First-principles data

Formula & Symmetry & Case & Method & Result & experiment \\
\hline
RbV$_{2}$O$_{5}$ & Cc, #9 & - & r2SCAN meta-GGA & density 3.34 g/cm³; energy above competing phases 39 meV/atom; cohesive energy 5.59 eV/atom & - \\
BiPO$_{4}$ & P2$_{1}$/m, #11 & - & r2SCAN meta-GGA & density 6.19 g/cm³; energy above competing phases -90 meV/atom; cohesive energy 4.93 eV/atom & density = 6.323 g/cm³ \\
C$_{2}$H$_{5}$O$_{3}$Br & P1, #1 & without spin polarization & r²SCAN+D4 & density 2.14 g/cm³ & - \\
PdTeBrCl & P-1 & - & r²SCAN+rVV10 & density 5.69 g/cm³; energy above competing phases 4 meV/atom; cohesive energy 2.98 eV/atom & - \\
Ni$_{4}$O$_{5}$ & C2/m, #12 & - & PBE+U & density 5.53 g/cm³; states at Fermi level 0.30 per eV per atom & - \\
K$_{2}$TiO$_{3}$ & Cmc2$_{1}$, #36 & - & r2SCAN meta-GGA & density 2.53 g/cm³; cohesive energy 5.11 eV/atom & K2TiO3 (Cmcm): density = 3.1 g/cm³ \\
KNaMn2O4 & Pm & - & r²SCAN+U & density 3.97 g/cm³ & - \\
BaThPb$_{2}$ & Fm$\bar{3}$m, #225 & - & r²SCAN+rVV10 & density 9.71 g/cm³; cohesive energy 4.05 eV/atom; states at Fermi level 1.177 per eV per atom & - \\
CaCuGaP$_{2}$ & P3m1, #156 & - & r²SCAN+rVV10 & density 4.21 g/cm³; energy above competing phases 98 meV/atom; cohesive energy 4.00 eV/atom & - \\
CuHfTa$_{2}$S$_{6}$ & P6$_{3}$/mcm, #193 & - & r²SCAN+rVV10 & density 7.41 g/cm³; energy above competing phases 102 meV/atom; cohesive energy 5.80 eV/atom; states at Fermi level 0.57 per eV per atom & - \\
Ba3BiMnF5 & P4/nmm & - & r²SCAN+U & density 5.73 g/cm³; energy above competing phases -24 meV/atom & - \\
Ti$_{5}$Te$_{4}$ & I4/m, #87 & - & r2SCAN meta-GGA & density 6.38 g/cm³ & - \\
Fe(OH)Cl$_{2}$·H$_{2}$O & P1, #1 & - & r²SCAN+rVV10 & density 2.54 g/cm³; cohesive energy 3.69 eV/atom & - \\
PdPtS2 & Pmmm & - & r2SCAN meta-GGA & density 8.08 g/cm³; energy above competing phases 3 meV/atom; cohesive energy 4.43 eV/atom & - \\
Hf$_{7}$Zr$_{2}$Se & P$\bar{6}$m2, #187 & - & r2SCAN meta-GGA & density 11.30 g/cm³; energy above competing phases 65 meV/atom; cohesive energy 6.10 eV/atom; states at Fermi level 0.56 per eV per atom & - \\
GdNi$_{12}$B$_{6}$ & R$\bar{3}$m, #166 & - & r2SCAN meta-GGA & density 8.18 g/cm³; energy above competing phases -47 meV/atom; cohesive energy 5.50 eV/atom; states at Fermi level 0.47 per eV per atom & - \\
thallium purple bronze TlMo$_{6}$O$_{17}$ & - & - & r2SCAN meta-GGA & density 4.68 g/cm³; energy above competing phases -10 meV/atom; cohesive energy 5.57 eV/atom; states at Fermi level 0.11 per eV per atom & - \\
Ni$_{2}$PdO$_{4}$ & P4/mmm, #123 & - & r²SCAN+U & density 6.67 g/cm³; states at Fermi level 0.53 per eV per atom & - \\
alpha-ThNi$_{2}$P$_{2}$ & - & - & r2SCAN meta-GGA & density 8.62 g/cm³; energy above competing phases -56 meV/atom; cohesive energy 5.52 eV/atom; states at Fermi level 0.48 per eV per atom & - \\
Na$_{7}$NbSiSe$_{8}$ & P2$_{1}$, #4 & - & r2SCAN meta-GGA & density 3.43 g/cm³; energy above competing phases 4 meV/atom; cohesive energy 3.43 eV/atom & - \\
DyBi$_{2}$O$_{4}$Br & P4/mmm, #123 & - & DFT (PBE) & density 8.38 g/cm³; energy above competing phases -54 meV/atom & - \\
LaRhIn & P$\bar{6}$2m, #189 & - & r2SCAN meta-GGA & density 8.49 g/cm³; energy above competing phases 14 meV/atom; cohesive energy 4.73 eV/atom; states at Fermi level 0.78 per eV per atom & - \\
Cs3VCl2F4 & P4/mmm & - & r²SCAN+U & density 4.17 g/cm³; energy above competing phases 9 meV/atom & - \\
Na$_{2}$CuBe$_{3}$P$_{3}$ & P6$_{3}$mc, #186 & - & DFT (PBEsol) & density 2.71 g/cm³ & - \\
VFe3N & P4/mmm & - & r2SCAN meta-GGA & density 7.07 g/cm³; energy above competing phases 134 meV/atom; cohesive energy 5.10 eV/atom; states at Fermi level 0.59 per eV per atom & - \\
CoInO$_{3}$ & R3c, #161 & without spin polarization & DFT (PBE) & density 6.99 g/cm³; cohesive energy 4.51 eV/atom & - \\
Ba$_{2}$CeO$_{4}$ & P2$_{1}$/c, #14 & - & r2SCAN meta-GGA & density 5.98 g/cm³; energy above competing phases 6 meV/atom; cohesive energy 6.02 eV/atom & - \\
Ho2PtCu3Si4 & P-4m2 & - & r2SCAN meta-GGA & density 8.71 g/cm³; states at Fermi level 0.289 per eV per atom & - \\
RbKS & Pnma, #62 & - & r²SCAN+rVV10 & density 2.74 g/cm³; energy above competing phases -22 meV/atom; cohesive energy 2.88 eV/atom & - \\
Rb$_{2}$NaCrS$_{4}$ & Fddd, #70 & - & r2SCAN meta-GGA & density 2.55 g/cm³; energy above competing phases 87 meV/atom; cohesive energy 3.33 eV/atom & - \\
Li$_{4}$GdHg$_{4}$ & I4/mmm, #139 & - & r2SCAN meta-GGA & density 9.34 g/cm³; energy above competing phases 20 meV/atom; cohesive energy 1.73 eV/atom; states at Fermi level 0.45 per eV per atom & - \\
Se & Pm$\bar{3}$m, #221 & - & r²SCAN+D3 & density 5.98 g/cm³; energy above competing phases 220 meV/atom; states at Fermi level 0.48 per eV per atom & Se (α, blue, hexagonal, P3121): density = 4.79 g/cm³ (293 K) \\